Crystal  Symmetry  Case  Method  Remark  Result
Hf1 Pt1 Se8 Sn2  P3m1, #156  -  mBEEF  doubtful: it includes the strain energy of another functional's geometry  formation energy -0.6 eV/atom
C2 Ge1 Hf4 Zn1  P-6m2, #187  -  r2SCAN  -  V/N 16 Å³ per atom
Ca1 Cu2 O6 Zn3  P31m, #157  -  PBEsol  without LO-TO splitting  highest-frequency Γ mode without LO–TO splitting 511 cm⁻¹
FeGe4S2Te3  Cm  -  SevenNet-l3i5 (machine-learned potential)  without LO-TO splitting  highest-frequency Γ mode without LO–TO splitting 232 cm⁻¹
Ag2 S2 Sr1  I4_1/amd, #141  -  HSE06  -  V/N 24 Å³ per atom
SiSe2  P-3m1  -  rev-vdW-DF2  -  theoretical lowest direct bandgap 1.063 eV
ordered Sn0.75Ge0.25O2  Pmmm, #47  -0.5% biaxial strain in the (010) plane  r2SCAN  -  V/N 11 Å³ per atom
Li1 Na1 Ru2 S6  C2, #5  -  PBEsol  -  theoretical Eg 0.3 eV